First-principles data

Sc3BiO4Se2 (Amm2) by PBEsol (remark: doubtful: the cell and its end members may not have kept one structure) => ΔH_mix relative to Bi2O2Se (I4/mmm) and Sc2O2Se (I4/mmm) 33.57 meV per atom